First-principles data

compound; space group; case; method; total magnetic moment per atom [μB/atom]
CaCoOS; Cmc21; +4.5% shear strain between [010] and [100]; vdW-DF-cx; 0.00